Computed values

An O atom (bonded to 2 In and 1 Ga; 3.59 Å from the defect) at an O vacancy holding two H (charge 0; as two H on metals; the missing O was bonded to 1 In, 1 Ga and 1 Zn; nearest metals Zn at 2.6 Å, In at 2.6 Å, Ga at 2.7 Å, Zn at 2.9 Å and Zn at 3.2 Å) in a-InGaZnO4 (low density, 5.53 g/cc) was studied in r²SCAN (remark: not checked against measurements; a learned potential made the glass; with the core hole its sign may differ), where its initial-state O 1s core-level binding energy shift relative to the O average in the defect-free film equals -0.34 eV and its initial-state ΔBE(O 1s) vs. the same atom without the defect equals -0.02 eV.
An O atom (bonded to 1 In, 1 Ga and 2 Zn; 3.56 Å from the defect) at an O vacancy (charge +2; the missing O was bonded to 2 Ga and 1 Zn; nearest metals Ga at 1.8 Å, Zn at 2.0 Å, Ga at 2.7 Å, Zn at 3.0 Å and Zn at 3.5 Å) in amorphous In-Ga-Zn oxide (In:Ga:Zn = 1:3:6) was studied in r²SCAN (remark: not checked against measurements; a learned potential made the glass; includes a lasting rearrangement of the glass; without the cell's charged background, about 0.2 eV higher per unit of positive charge; with the core hole its sign may differ), where its initial-state O 1s core-level binding energy shift relative to the O average in the defect-free film equals 0.08 eV and its initial-state ΔBE(O 1s) vs. the same atom without the defect equals -0.21 eV.
An O atom (bonded to 4 In; 3.41 Å from the defect) at an O vacancy (charge 0; the missing O was bonded to 3 In; nearest metals In at 1.7 Å, In at 2.0 Å, In at 2.1 Å, In at 3.7 Å and In at 3.7 Å) in amorphous In-Ga oxide (In:Ga = 3:1) was studied in r²SCAN (remark: not checked against measurements; a learned potential made the glass; the structure isn't a minimum in HSE06; it may ionize in a larger cell; with the core hole its sign may differ), where its initial-state O 1s core-level binding energy shift relative to the O average in the defect-free film equals 0.21 eV and its initial-state ΔBE(O 1s) vs. the same atom without the defect equals 0.06 eV.
Within r²SCAN, an O atom (bonded to 2 In and 2 Zn; 3.78 Å from the defect) at an O vacancy holding two H (charge 0; as two H on metals; the missing O was bonded to 2 In and 2 Zn; nearest metals Zn at 2.0 Å, In at 2.1 Å, In at 2.2 Å, Zn at 2.5 Å and Zn at 3.4 Å) in amorphous In-Ga-Zn oxide (In:Ga:Zn = 2:1:1) (remark: not checked against measurements; a learned potential made the glass; with the core hole its sign may differ) is found to have an initial-state O 1s core-level binding energy shift relative to the O average in the defect-free film of 0.27 eV and an initial-state ΔBE(O 1s) vs. the same atom without the defect of 0.08 eV.
An O atom (bonded to 2 In and 1 Ga; 2.47 Å from the defect) at interstitial H (charge -1; as a hydroxyl; nearest metals Ga at 2.7 Å, In at 2.7 Å, In at 2.8 Å, In at 2.9 Å and In at 3.1 Å) in a-InGaZnO (In:Ga:Zn = 2:2:1) was studied in r²SCAN (remark: not checked against measurements; a learned potential made the glass; metals trap two of the electrons, and in HSE06 such forms are almost never as stable as charge +1; without the cell's charged background, about 0.2 eV higher per unit of positive charge; with the core hole its sign may differ), where its initial-state O 1s core-level binding energy shift relative to the O average in the defect-free film equals -0.13 eV and its initial-state ΔBE(O 1s) vs. the same atom without the defect equals -0.08 eV.
Within r²SCAN, an O atom (bonded to 2 In and 2 Zn; 3.04 Å from the defect) at an O vacancy (charge 0; the missing O was bonded to 3 In and 1 Zn; nearest metals In at 1.5 Å, Zn at 1.8 Å, In at 2.3 Å, In at 2.9 Å and Zn at 3.3 Å) in amorphous In-Ga-Zn oxide (In:Ga:Zn = 5:1:6) (remark: not checked against measurements; a learned potential made the glass; with the core hole its sign may differ) is found to have an initial-state O 1s core-level binding energy shift relative to the O average in the defect-free film of 0.32 eV and an initial-state ΔBE(O 1s) vs. the same atom without the defect of 0.16 eV.
An O atom (bonded to 3 Ga; 3.09 Å from the defect) at interstitial H (charge +1; as a hydroxyl; nearest metals Ga at 2.3 Å, Zn at 2.4 Å, Ga at 3.3 Å, Zn at 3.3 Å and Zn at 3.4 Å) in amorphous In-Ga-Zn oxide (In:Ga:Zn = 1:3:2) was studied in r²SCAN (remark: not checked against measurements; a learned potential made the glass; without the cell's charged background, about 0.2 eV higher per unit of positive charge; with the core hole its sign may differ), where its initial-state O 1s core-level binding energy shift relative to the O average in the defect-free film equals 0.69 eV and its initial-state ΔBE(O 1s) vs. the same atom without the defect equals 0.13 eV.
Within r²SCAN, an O atom (neighbours Zn at 1.95 Å (which has 5 O), Zn at 1.96 Å (4 O), Zn at 2.07 Å (4 O), In at 2.20 Å (4 O); 3.38 Å from the defect) at an O vacancy (charge 0; the missing O was bonded to 2 In and 2 Zn; nearest metals Zn at 1.7 Å, In at 1.7 Å, In at 2.3 Å, Zn at 3.0 Å and Ga at 3.5 Å) in a-InGaZnO (In:Ga:Zn = 1:1:2) (remark: not checked against measurements; a learned potential made the glass; the structure isn't a minimum in HSE06; with the core hole its sign may differ) is found to have an initial-state O 1s core-level binding energy shift relative to the O average in the defect-free film of 0.18 eV and an initial-state ΔBE(O 1s) vs. the same atom without the defect of -0.24 eV.
An O atom (bonded to 3 Ga; 3.39 Å from the defect) at interstitial H (charge -1; as H on metal; nearest metals In at 1.8 Å, In at 2.6 Å, In at 3.2 Å, In at 3.4 Å and Ga at 3.4 Å) in a-InGaZnO (In:Ga:Zn = 1:2:1) was studied in r²SCAN (remark: not checked against measurements; a learned potential made the glass; usually not the lowest form at this charge; without the cell's charged background, about 0.2 eV higher per unit of positive charge; with the core hole its sign may differ), where its initial-state O 1s core-level binding energy shift relative to the O average in the defect-free film equals 0.09 eV and its initial-state ΔBE(O 1s) vs. the same atom without the defect equals 0.31 eV.
An O atom (bonded to 3 Ga; 3.38 Å from the defect) at an O vacancy holding one H (charge -1; as H on metal; the missing O was bonded to 4 Ga; nearest metals Ga at 1.9 Å, Ga at 2.1 Å, Ga at 2.2 Å, Ga at 2.3 Å and Ga at 3.2 Å) in Ga2O3 (amorphous) was studied in r²SCAN (remark: not checked against measurements; a learned potential made the glass; metals trap two of the electrons, and in HSE06 such forms are almost never as stable as charge +1; without the cell's charged background, about 0.2 eV higher per unit of positive charge; with the core hole its sign may differ), where its initial-state O 1s core-level binding energy shift relative to the O average in the defect-free film equals -0.18 eV and its initial-state ΔBE(O 1s) vs. the same atom without the defect equals -0.09 eV.
Within r²SCAN, an O atom (bonded to 2 In and 1 Ga; to 3 In and 1 Ga without the defect; 1.77 Å from the defect) at an O vacancy (charge +2; the missing O was bonded to 3 In and 1 Ga; nearest metals In at 2.1 Å, Ga at 2.1 Å, In at 2.4 Å, In at 2.7 Å and Ga at 3.1 Å) in a-InGaO (In:Ga = 2:1) (remark: not checked against measurements; a learned potential made the glass; without the cell's charged background, about 0.2 eV higher per unit of positive charge; with the core hole its sign may differ) is found to have an initial-state O 1s core-level binding energy shift relative to the O average in the defect-free film of 0.20 eV and an initial-state ΔBE(O 1s) vs. the same atom without the defect of 0.28 eV.
An O atom (bonded to 4 In; 3.78 Å from the defect) at an O vacancy (charge +2; the missing O was bonded to 4 In; nearest metals In at 2.1 Å, In at 2.3 Å, In at 2.7 Å, In at 2.9 Å and In at 3.2 Å) in a-InGaZnO (In:Ga:Zn = 10:1:1) was studied in r²SCAN (remark: not checked against measurements; a learned potential made the glass; without the cell's charged background, about 0.2 eV higher per unit of positive charge; with the core hole its sign may differ), where its initial-state O 1s core-level binding energy shift relative to the O average in the defect-free film equals 0.14 eV and its initial-state ΔBE(O 1s) vs. the same atom without the defect equals 0.17 eV.
An O atom (bonded to 3 In and 1 Ga; to 4 In and 1 Ga without the defect; 3.08 Å from the defect) at an O vacancy (charge 0; the missing O was bonded to 4 In; nearest metals In at 1.7 Å, In at 2.1 Å, In at 2.5 Å, In at 2.6 Å and Ga at 3.8 Å) in a-InGaO (In:Ga = 1:1) was studied in r²SCAN (remark: not checked against measurements; a learned potential made the glass; includes a lasting rearrangement of the glass; with the core hole its sign may differ), where its initial-state O 1s core-level binding energy shift relative to the O average in the defect-free film equals -0.57 eV and its initial-state ΔBE(O 1s) vs. the same atom without the defect equals -0.25 eV.
Within r²SCAN, an O atom (bonded to 2 In and 2 Zn; 2.81 Å from the defect) at an O vacancy holding two H (charge 0; as two H on metals; the missing O was bonded to 1 In, 1 Ga and 2 Zn; nearest metals Zn at 1.9 Å, Ga at 1.9 Å, Zn at 2.2 Å, In at 2.8 Å and Ga at 3.4 Å) in a-InGaZnO (In:Ga:Zn = 3:1:2) (remark: not checked against measurements; a learned potential made the glass; with the core hole its sign may differ) is found to have an initial-state O 1s core-level binding energy shift relative to the O average in the defect-free film of 0.55 eV and an initial-state ΔBE(O 1s) vs. the same atom without the defect of -0.06 eV.
Within r²SCAN, an O atom (neighbours Zn at 1.94 Å (which has 3 O), Zn at 2.00 Å (4 O), Zn at 2.00 Å (4 O), Zn at 2.09 Å (4 O); 2.35 Å from the defect) at an O vacancy (charge +2; the missing O was bonded to 4 Zn; nearest metals Zn at 2.0 Å, Zn at 2.4 Å, Zn at 2.4 Å, Zn at 2.5 Å and Zn at 3.2 Å) in a-InZnO (In:Zn = 1:5) (remark: not checked against measurements; a learned potential made the glass; includes a lasting rearrangement of the glass; without the cell's charged background, about 0.2 eV higher per unit of positive charge; with the core hole its sign may differ) is found to have an initial-state O 1s core-level binding energy shift relative to the O average in the defect-free film of 0.48 eV and an initial-state ΔBE(O 1s) vs. the same atom without the defect of 0.74 eV.
An O atom (bonded to 3 In; 2.82 Å from the defect) at an O vacancy (charge +2; the missing O was bonded to 3 In; nearest metals In at 2.0 Å, In at 2.3 Å, In at 2.7 Å, In at 3.2 Å and In at 3.3 Å) in a-InZnO (In:Zn = 5:1) was studied in r²SCAN (remark: not checked against measurements; a learned potential made the glass; without the cell's charged background, about 0.2 eV higher per unit of positive charge; with the core hole its sign may differ), where its initial-state O 1s core-level binding energy shift relative to the O average in the defect-free film equals 0.37 eV and its initial-state ΔBE(O 1s) vs. the same atom without the defect equals 0.65 eV.